Calculated properties

Formula  Space group  Functional  Remark  Enthalpy of mixing ΔH_mix from the P42/mmc end members VRu2Ga and VRu2Si [meV/atom]
V2Ru4GaSi  No. 131  optB88-vdW  doubtful: it includes the strain energy of another functional's geometry  -14.41